DFT results

PBE predicts that Ni₂Pt₃CoFe₂ [Pmm2] has an energy of formation of -0.2 eV/atom.